Crystal & Symmetry & Theory & Remark & Total magnetic moment per atom [Bohr magnetons per atom] \\
\hline
tetragonal CsCr$_{2}$Cl$_{4}$F$_{3}$ & I4$_{1}$/amd & r2SCAN+U+rVV10 & - & 0.00 \\
orthorhombic CrNiB & Cmcm & r2SCAN meta-GGA & - & 0.00 \\
rhombohedral KEuS$_{2}$ & R$\bar{3}$m & r2SCAN+rVV10 & the magnetic order is undecided & 1.50 \\
Ba3BeZn2Si3 & P-62m & r2SCAN meta-GGA & - & 0.00 \\
tetragonal Ce$_{2}$PtIn$_{8}$ & P4/mmm & r2SCAN meta-GGA & - & 0.00 \\
tetragonal Pt$_{3}$Ga & P4/mbm & r2SCAN meta-GGA & - & 0.00 \\
LaPdSb & P63mc & r2SCAN meta-GGA & - & 0.00 \\
orthorhombic Sb$_{2}$SeS$_{2}$ & Pnma & r2SCAN+rVV10 & - & 0.00 \\